Simulation summary

Task: estimate the r²SCAN + Landauer transport result for the B-decorated (11-23)[1-100] symmetric tilt grain boundary in hcp Ru (interstitial solute, areal density 1.21 nm⁻²) (remark: this method missed its lab check on pure metals' clean boundaries; may not be converged).
Answer: increase in resistance-area product over the clean boundary 0.009 fΩ m², specific resistance (resistance × area) 0.658 fΩ m², mean electron reflection probability 53.4 % and Landauer conductance per unit area 0.8117 ×10¹⁵ S/m²

Q: What does LAK + Landauer transport give for Zn at the symmetric Σ9 (114)[1-10] tilt GB in Mo (bcc) (substitutional solute on the Mo site, 2.37 atoms nm⁻²) (remark: the same calculation in r2SCAN missed its lab check on pure metals' clean boundaries; may not be converged)?
A: The increase in resistance-area product over the clean boundary is -0.087 fΩ m², the specific resistance (resistance × area) is 0.872 fΩ m², the mean electron reflection probability is 50.8 % and the Landauer conductance per unit area is 0.5825 ×10¹⁵ S/m².